Computed values

With r2SCAN meta-GGA, we obtain for Ca3Mo on amorphous Al2O3 (remark: a learned potential made the glass; this method failed a lab check: effective work function on HfO₂) an effective work function of the metal on the dielectric of 3.30 eV.

With r2SCAN meta-GGA, we obtain for the WSi3/a-HfSiO4 interface (remark: a learned potential made the glass; this method failed a lab check: effective work function on HfO₂) an effective work function of the metal on the dielectric of 4.38 eV.

With r2SCAN meta-GGA, we obtain for the Pt3Nb/a-Al2O3 interface (remark: a learned potential made the glass; this method failed a lab check: effective work function on HfO₂) an effective work function of the metal on the dielectric of 4.90 eV.

Calculations on the W3Ga/a-HfO2 interface with r2SCAN meta-GGA (remark: a learned potential made the glass; this method failed a lab check: effective work function on HfO₂) yield an effective work function of the metal on the dielectric of 3.92 eV.

Calculations on the Co3Hf/a-ZrO2 interface with r2SCAN meta-GGA (remark: a learned potential made the glass; this method failed a lab check: effective work function on HfO₂) yield an effective work function of the metal on the dielectric of 4.00 eV.

With r2SCAN meta-GGA, we obtain for AuZr on amorphous Al2O3 (remark: a learned potential made the glass; this method failed a lab check: effective work function on HfO₂) an effective work function of the metal on the dielectric of 3.83 eV.

With r2SCAN meta-GGA, we obtain for Ta3Ba on amorphous HfO2 (remark: a learned potential made the glass; this method failed a lab check: effective work function on HfO₂) an effective work function of the metal on the dielectric of 3.21 eV.

With r2SCAN meta-GGA, we obtain for the Ta3Co/a-HfO2 interface (remark: a learned potential made the glass; this method failed a lab check: effective work function on HfO₂) an effective work function of the metal on the dielectric of 3.77 eV.

With r2SCAN meta-GGA, we obtain for the FeSi3/a-ZrO2 interface (remark: a learned potential made the glass; this method failed a lab check: effective work function on HfO₂) an effective work function of the metal on the dielectric of 3.94 eV.

With r2SCAN meta-GGA, we obtain for ScY on amorphous SiO2 (remark: a learned potential made the glass) an effective work function of the metal on the dielectric of 3.29 eV, a work function of the separated electrode of 2.90 eV and an unrelaxed interfacial separation energy per unit area of 3.82 J/m².

With r2SCAN meta-GGA, we obtain for BiTi on amorphous HfO2 (remark: a learned potential made the glass; this method failed a lab check: effective work function on HfO₂) an effective work function of the metal on the dielectric of 3.71 eV.

With r2SCAN meta-GGA, we obtain for the GaMo/a-ZrO2 interface (remark: a learned potential made the glass; this method failed a lab check: effective work function on HfO₂) an effective work function of the metal on the dielectric of 3.96 eV.

Calculations on the Lu3Y/a-HfO2 interface with r2SCAN meta-GGA (remark: a learned potential made the glass; this method failed a lab check: effective work function on HfO₂) yield an effective work function of the metal on the dielectric of 3.38 eV.

With r2SCAN meta-GGA, we obtain for the NbV/a-SiO2 interface (remark: a learned potential made the glass) an effective work function of the metal on the dielectric of 3.91 eV, a work function of the separated electrode of 3.87 eV and an unrelaxed interfacial separation energy per unit area of 2.23 J/m².

With r2SCAN meta-GGA, we obtain for the MgMo/a-Al2O3 interface (remark: a learned potential made the glass; this method failed a lab check: effective work function on HfO₂) an effective work function of the metal on the dielectric of 3.40 eV.

Calculations on Pb3Os on amorphous Al2O3 with r2SCAN meta-GGA (remark: a learned potential made the glass; this method failed a lab check: effective work function on HfO₂) yield an effective work function of the metal on the dielectric of 4.19 eV.

With r2SCAN meta-GGA, we obtain for the Zn3Ag/a-HfO2 interface (remark: a learned potential made the glass; this method failed a lab check: effective work function on HfO₂) an effective work function of the metal on the dielectric of 4.02 eV.

With r2SCAN meta-GGA, we obtain for the Co3Pt/a-SiO2 interface (remark: a learned potential made the glass) an effective work function of the metal on the dielectric of 4.50 eV, a work function of the separated electrode of 4.64 eV and an unrelaxed interfacial separation energy per unit area of 0.826 J/m².

With r2SCAN meta-GGA, we obtain for the Pd3Hf/a-HfO2 interface (remark: a learned potential made the glass; this method failed a lab check: effective work function on HfO₂) an effective work function of the metal on the dielectric of 4.14 eV.

With r2SCAN meta-GGA, we obtain for the Al3Ru/a-ZrO2 interface (remark: a learned potential made the glass; this method failed a lab check: effective work function on HfO₂) an effective work function of the metal on the dielectric of 3.63 eV.

With r2SCAN meta-GGA, we obtain for the Al3Cd/a-Al2O3 interface (remark: a learned potential made the glass; this method failed a lab check: effective work function on HfO₂) an effective work function of the metal on the dielectric of 3.61 eV.

Calculations on the RuTi/a-HfO2 interface with r2SCAN meta-GGA (remark: a learned potential made the glass; this method failed a lab check: effective work function on HfO₂) yield an effective work function of the metal on the dielectric of 3.85 eV.

Calculations on the Ti3Ta/a-HfSiO4 interface with r2SCAN meta-GGA (remark: a learned potential made the glass; this method failed a lab check: effective work function on HfO₂) yield an effective work function of the metal on the dielectric of 4.16 eV.

Calculations on the Ta3Nb/a-HfO2 interface with r2SCAN meta-GGA (remark: a learned potential made the glass; this method failed a lab check: effective work function on HfO₂) yield an effective work function of the metal on the dielectric of 3.73 eV.

Calculations on the PtSc/a-HfO2 interface with r2SCAN meta-GGA (remark: a learned potential made the glass; this method failed a lab check: effective work function on HfO₂) yield an effective work function of the metal on the dielectric of 3.50 eV.

Calculations on the BiMn/a-SiO2 interface with r2SCAN meta-GGA (remark: a learned potential made the glass) yield an effective work function of the metal on the dielectric of 3.92 eV, a work function of the separated electrode of 3.97 eV and an unrelaxed interfacial separation energy per unit area of 0.036 J/m².

With r2SCAN meta-GGA, we obtain for the Au3Sn/a-Al2O3 interface (remark: a learned potential made the glass; this method failed a lab check: effective work function on HfO₂) an effective work function of the metal on the dielectric of 4.55 eV.

With r2SCAN meta-GGA, we obtain for the MgSb/a-SiO2 interface (remark: a learned potential made the glass) an effective work function of the metal on the dielectric of 3.61 eV, a work function of the separated electrode of 3.75 eV and an unrelaxed interfacial separation energy per unit area of 0.871 J/m².

Calculations on the MgSi/a-Al2O3 interface with r2SCAN meta-GGA (remark: a learned potential made the glass; this method failed a lab check: effective work function on HfO₂) yield an effective work function of the metal on the dielectric of 3.37 eV.

With r2SCAN meta-GGA, we obtain for the AlBa/a-Al2O3 interface (remark: a learned potential made the glass; this method failed a lab check: effective work function on HfO₂) an effective work function of the metal on the dielectric of 3.27 eV.

With r2SCAN meta-GGA, we obtain for the Ti3Hf/a-SiO2 interface (remark: a learned potential made the glass) an effective work function of the metal on the dielectric of 3.69 eV, a work function of the separated electrode of 3.48 eV and an unrelaxed interfacial separation energy per unit area of 3.41 J/m².

With r2SCAN meta-GGA, we obtain for the Mg3Pt/a-Al2O3 interface (remark: a learned potential made the glass; this method failed a lab check: effective work function on HfO₂) an effective work function of the metal on the dielectric of 3.44 eV.